Calculated properties

| crystal | functional | remark | segregation energy from the energetically most favorable site in bulk tantalum (negative if exothermic) [eV] |
|---|---|---|---|
| C diffusion along the Σ3 (111)[1-10] symmetric tilt grain boundary in bcc Ta | RPBE | the same calculation in r2SCAN missed its lab check | -0.76 |